Simulation summary

Compound & Case & Functional & Remark & Result \\
\hline
a-InGaZnO (In:Ga:Zn = 2:3:1) & Ga atom (bonded to 4 O; 2.72 Å from the defect) at interstitial H (charge +1; as a hydroxyl; nearest metals Ga at 2.6 Å, In at 2.6 Å, Ga at 2.7 Å, In at 2.8 Å and In at 3.0 Å) & HSE06 on r2SCAN geometries & such values missed their lab check; a learned potential made the glass & quadrupole coupling C_Q of ⁷¹Ga 16.3 MHz \\
amorphous Ga2O3 & Ga atom (bonded to 4 O at 1.84 to 1.90 Å) (the higher in coupling of 2 such), defect-free, quenched sample 4 & r2SCAN with semicore states & such values missed their lab check; a learned potential made the glass; the sign means little, as η is near 1 & quadrupole coupling C_Q of ⁷¹Ga 16.2 MHz \\
amorphous indium-gallium oxide (1:5 In:Ga) & Ga atom (bonded to 4 O; 2.70 Å from the defect) at interstitial H (charge +1; as a hydroxyl; nearest metals Ga at 2.5 Å, Ga at 2.5 Å, Ga at 2.7 Å, Ga at 2.8 Å and Ga at 3.1 Å) & HSE06 on r2SCAN geometries & such values missed their lab check; a learned potential made the glass & quadrupole coupling C_Q of ⁷¹Ga -17.5 MHz \\
amorphous gallium-zinc oxide (1:1 Ga:Zn) & Ga atom (bonded to 4 O; 2.56 Å from the defect) at interstitial H (charge +1; as a hydroxyl; nearest metals Ga at 2.4 Å, Ga at 2.6 Å, Zn at 2.6 Å, Zn at 2.6 Å and Zn at 2.6 Å) & LAK on r2SCAN geometries & such values missed their lab check; a learned potential made the glass; includes a lasting rearrangement of the glass & quadrupole coupling C_Q of ⁷¹Ga 25.8 MHz \\
a-InGaZnO4 at a low density of 5.24 g/cm³ & Ga atom (bonded to 4 O; 3.96 Å from the defect) at interstitial H (charge -1; as H on metal; nearest metals In at 1.8 Å, In at 1.9 Å, Zn at 2.6 Å, Ga at 2.8 Å and In at 3.4 Å) & HSE06 on r2SCAN geometries & such values missed their lab check; a learned potential made the glass; usually not the lowest form at this charge; includes a lasting rearrangement of the glass; the sign means little, as η is near 1 & quadrupole coupling C_Q of ⁷¹Ga -15.4 MHz \\
amorphous In-Ga-Zn oxide (In:Ga:Zn = 1:4:1) & Ga atom (bonded to 4 O; 3.34 Å from the defect) at an O vacancy (charge +2; the missing O was bonded to 1 In and 2 Ga; nearest metals Ga at 2.4 Å, In at 2.5 Å, Ga at 2.9 Å, Ga at 2.9 Å and Ga at 3.3 Å) & HSE06 on r2SCAN geometries & such values missed their lab check; a learned potential made the glass; the sign means little, as η is near 1 & quadrupole coupling C_Q of ⁷¹Ga -18.7 MHz \\
a-InGaZnO (In:Ga:Zn = 2:2:1) & Ga atom (bonded to 4 O; 3.74 Å from the defect) at interstitial H (charge -1; as H on metal; nearest metals Zn at 1.6 Å, In at 2.3 Å, In at 2.6 Å, Ga at 3.4 Å and In at 3.6 Å) & LAK on r2SCAN geometries & such values missed their lab check; a learned potential made the glass; usually not the lowest form at this charge & quadrupole coupling C_Q of ⁷¹Ga 20.3 MHz \\
a-InGaZnO (In:Ga:Zn = 1:3:2) & Ga atom (bonded to 5 O at 1.86 to 2.07 Å), pristine, quenched model 5 & DFT-r2SCAN & such values missed their lab check; a learned potential made the glass & quadrupole coupling C_Q of ⁷¹Ga 12.4 MHz; field-gradient asymmetry η 0.67 \\
a-InGaZnO (In:Ga:Zn = 2:1:1) & Ga atom (bonded to 5 O at 1.83 to 2.00 Å), pristine, quenched model 4 & HSE06 on r2SCAN geometries & such values missed their lab check; a learned potential made the glass; the sign means little, as η is near 1 & quadrupole coupling C_Q of ⁷¹Ga 12.9 MHz \\
amorphous indium-gallium oxide (3:1 In:Ga) & Ga atom (bonded to 5 O; 3.22 Å from the defect) at an O vacancy (charge 0; the missing O was bonded to 1 In and 2 Ga; nearest metals Ga at 2.0 Å, In at 2.0 Å, Ga at 2.7 Å, Ga at 3.2 Å and In at 3.5 Å) & HSE06 on r2SCAN geometries & such values missed their lab check; a learned potential made the glass & quadrupole coupling C_Q of ⁷¹Ga 11.9 MHz \\
amorphous gallium-zinc oxide (1:5 Ga:Zn) & Ga atom (bonded to 4 O; 3.74 Å from the defect) at an O vacancy (charge +2; the missing O was bonded to 1 Ga and 3 Zn; nearest metals Zn at 2.1 Å, Zn at 2.2 Å, Zn at 2.3 Å, Ga at 2.4 Å and Zn at 3.5 Å) & HSE06 on r2SCAN geometries & such values missed their lab check; a learned potential made the glass; includes a lasting rearrangement of the glass & quadrupole coupling C_Q of ⁷¹Ga 21.0 MHz \\
a-InGaZnO (In:Ga:Zn = 2:1:2) & Ga atom (bonded to 5 O; 2.94 Å from the defect) at interstitial H (charge -1; as a hydroxyl; nearest metals Ga at 2.4 Å, Zn at 2.4 Å, Zn at 2.6 Å, Zn at 2.7 Å and Zn at 2.9 Å) & HSE06 on r2SCAN geometries & such values missed their lab check; a learned potential made the glass; metals trap two of the electrons, and in HSE06 such forms are almost never as stable as charge +1; includes a lasting rearrangement of the glass & quadrupole coupling C_Q of ⁷¹Ga -13.3 MHz \\
amorphous In-Ga-Zn oxide (In:Ga:Zn = 1:2:1) & Ga atom (bonded to 4 O; 2.85 Å from the defect) at an O vacancy holding two H (charge +2; as one H on metal and a hydroxyl; the missing O was bonded to 1 In, 2 Ga and 1 Zn; nearest metals Zn at 1.8 Å, In at 2.0 Å, Ga at 2.4 Å, Ga at 2.8 Å and Ga at 3.2 Å) & DFT-r2SCAN & such values missed their lab check; a learned potential made the glass; includes a lasting rearrangement of the glass & quadrupole coupling C_Q of ⁷¹Ga 17.1 MHz; field-gradient asymmetry η 0.37 \\
amorphous gallium-zinc oxide (5:1 Ga:Zn) & Ga atom (bonded to 4 O; 3.93 Å from the defect) at an O vacancy (charge 0; the missing O was bonded to 3 Ga; nearest metals Ga at 1.6 Å, Ga at 1.6 Å, Ga at 2.3 Å, Ga at 3.3 Å and Ga at 3.7 Å) & HSE06 on r2SCAN geometries & such values missed their lab check; a learned potential made the glass & quadrupole coupling C_Q of ⁷¹Ga 17.1 MHz \\
amorphous indium-gallium oxide (1:1 In:Ga) & Ga atom (bonded to 4 O; 2.86 Å from the defect) at an O vacancy holding one H (charge -1; as H on metal; the missing O was bonded to 2 In and 1 Ga; nearest metals Ga at 1.7 Å, In at 2.3 Å, In at 2.4 Å, Ga at 3.1 Å and In at 3.2 Å) & DFT-r2SCAN & such values missed their lab check; a learned potential made the glass; metals trap two of the electrons, and in HSE06 such forms are almost never as stable as charge +1 & quadrupole coupling C_Q of ⁷¹Ga 20.6 MHz; field-gradient asymmetry η 0.55 \\
amorphous In-Ga-Zn oxide (In:Ga:Zn = 4:2:3) & Ga atom (bonded to 4 O; 3.71 Å from the defect) at interstitial H (charge -1; as H on metal; nearest metals In at 1.9 Å, In at 1.9 Å, Zn at 3.5 Å, Zn at 3.5 Å and In at 3.6 Å) & DFT-r2SCAN & such values missed their lab check; a learned potential made the glass; usually not the lowest form at this charge; includes a lasting rearrangement of the glass & quadrupole coupling C_Q of ⁷¹Ga 14.5 MHz; field-gradient asymmetry η 0.17 \\
amorphous gallium-zinc oxide (2:1 Ga:Zn) & Ga atom (neighbours O at 1.82, 1.87, 1.92 and 1.96 Å; nearest metal Ga at 3.03 Å; 2.44 Å from the defect) at an O vacancy (charge +2; the missing O was bonded to 3 Ga; nearest metals Ga at 2.0 Å, Ga at 2.2 Å, Ga at 2.4 Å, Zn at 3.1 Å and Ga at 3.1 Å) & HSE06 on r2SCAN geometries & such values missed their lab check; a learned potential made the glass & quadrupole coupling C_Q of ⁷¹Ga 44.8 MHz; field-gradient asymmetry η 0.23 \\
a-InGaZnO (In:Ga:Zn = 2:1:3) & Ga atom (bonded to 4 O; 3.61 Å from the defect) at an O vacancy holding two H (charge 0; as two H on metals; the missing O was bonded to 1 In and 2 Zn; nearest metals Zn at 2.2 Å, In at 2.2 Å, Zn at 2.4 Å, In at 2.9 Å and Zn at 3.2 Å) & HSE06 on r2SCAN geometries & such values missed their lab check; a learned potential made the glass & quadrupole coupling C_Q of ⁷¹Ga 13.8 MHz \\
a-InGaZnO (In:Ga:Zn = 1:3:6) & Ga atom (bonded to 4 O; 2.87 Å from the defect) at an O vacancy holding two H (charge 0; as two H on metals; the missing O was bonded to 1 Ga and 3 Zn; nearest metals Ga at 1.9 Å, Zn at 2.0 Å, Zn at 2.0 Å, Zn at 2.3 Å and Ga at 3.4 Å) & LAK on r2SCAN geometries & such values missed their lab check; a learned potential made the glass & quadrupole coupling C_Q of ⁷¹Ga -10.5 MHz \\